formula; system; functional; remark; core-level Pd 3d5/2 binding energy (from the Fermi level, calibrated to one measured line) [eV]; core-level Pd 3d5/2 binding-energy shift (relative to the substrate's own line) [eV]
bare (111)-oriented palladium surface; "surface Pd atom (bonded to 9 Pd, and to Cl of the adsorbate; 0.1 Å above the adsorbate-free surface's top heavy atom; one of 6 alike) beside the adsorbed product of the step WCl5 → WCl4* + Cl*, adsorption density 0.95 nm⁻²"; RPBE ΔSCF on r²SCAN+rVV10 geometries; "its lab check passed, but had no case like this; the product may have lower forms"; 334.93; -0.16